DFT results

Compound  Symmetry  Case  Theory  Result
hexagonal Te$_{2}$Se  #186  -  a photovoltaic cell's simulation (drift-diffusion, with HSE06's gap and AMSET on r2SCAN's bands)  η$_{PV}$ (520 nm laser illumination) 2.64 %; PV cell fill factor under monochromatic laser light at 520 nm 46 %; short-circuit current per unit incident power under 520 nm laser illumination 419 mA/W; open-circuit voltage (V$_{OC}$) at a laser wavelength of 520 nm 0.14 V
LaBi3S6  P21/m  light: 520, lifetime: 1, gap: HSE06, bands: semilocal  a photovoltaic cell's simulation (drift-diffusion, with HSE06's gap and AMSET on r2SCAN's bands)  η$_{PV}$ (520 nm laser illumination) 28.7 %; open-circuit voltage (V$_{OC}$) at a laser wavelength of 520 nm 0.86 V; short-circuit current per unit incident power under 520 nm laser illumination 417 mA/W; PV cell fill factor under monochromatic laser light at 520 nm 80 %